Calculated properties

| Crystal | Space group | System | Method | Remark | Result |
|---|---|---|---|---|---|
| hexagonal LaNi4Cu | P-6m2, #187 | +1.5% strain along the [0001] axis, no transverse cell relaxation | GGA-PBE | doubtful | net magnetization 0.1 μ_B/atom |
| tetragonal Sc4YN5 | I4/mmm, #139 | uniaxial strain ∥ [001]: +1% | GGA-PBEsol | - | mean density of states in a window of roughly ±0.2 eV centred on EF 0.029 states/eV per atom; E(ε) − E(0) 1.229 meV/atom; uniaxial stress (+ tensile, − compressive) 3.426 GPa |
| tetragonal Mn2FeCo9 | P4/mmm, #123 | - | GGA-PBE | - | net magnetization 1.8 μ_B/atom |
| MgMn3S4 | P-4m2 | - | GGA-PBE | - | theoretical band gap 1.1 eV |
| rhombohedral Ti4WC2N3 | R3m, #160 | - | PET-MAD-S 1.6 (machine-learned potential) | - | mean atomic volume 10 Å³ per atom |
| rhombohedral Y2Sc3N5 | R-3m, #166 | uniaxial strain ∥ [0001]: -2% | PET-OMAD-S (machine-learned potential) | - | E(ε) − E(0) 5.457 meV/atom; uniaxial stress (+ tensile, − compressive) -6.884 GPa |
| trigonal TiMoCN | P3m1, #156 | - | GGA-PBEsol | - | mean density of states in a window of roughly ±0.2 eV centred on EF 0.369 states/eV per atom |
| β-Ge3N4 | - | (0001) in-plane biaxial strain of +1.2% | GGA-PBEsol | - | lattice strain perpendicular to the (0001) planes -0.555 % |
| Zn2SSe | R-3m | - | GGA-PBEsol | - | mean atomic volume 17 Å³ per atom |
| SrCaZr2O6 | I-42m | -1% uniaxial strain along [001] | HSE06@PBE | - | theoretical band gap 5.8 eV |
| trigonal Nb3TaC3Si | P3m1, #156 | - | MACE-MPA-0 (machine-learned potential) | - | VRH shear modulus G 124.7 GPa; Young's modulus (Voigt–Reuss–Hill average) 322.4 GPa; elastic tensor component C11 424.7 GPa; elastic tensor component C12 176.4 GPa; elastic tensor component C13 199.4 GPa; elastic tensor component C33 334.8 GPa |
| orthorhombic Pb3SnTi2O9 | Cmmm, #65 | under 3 GPa | GGA-PBEsol | - | theoretical band gap 2.3 eV |